amorphous SiO$_2$ surface with 4.1 F atoms per nm², reaction F* + MoOCl4 → Cl* + MoOFCl3, 1.45 nm² surface unit cell by r²SCAN+rVV10 (remark: one patch of a glass that a learned potential made; the slab has a lower form) => Cl–Si bond length of the newly formed bond in the product 2.02 angstrom